DFT results

| Formula | Symmetry | System | Theory | Remark | Result |
|---|---|---|---|---|---|
| CsKNaP | P-3m1 | - | PET-OMat-S (machine-learned potential) | doubtful: it relaxed to a cell whose proportions differ from the given one's by over 8% | elastic constant C44 4.06 GPa; ν_VRH 0.180; longitudinal sound velocity vl (polycrystalline) 2.420 km/s; aggregate shear-wave velocity VS 1.512 km/s; Debye temperature from elastic constants 146.1 K |
| Ge4Si | I41/amd | (101) surface, 11.8 Å film, hydrogen-capped | PBEsol | - | surface energy referenced to the bulk and molecular H₂ 0.307 J/m² |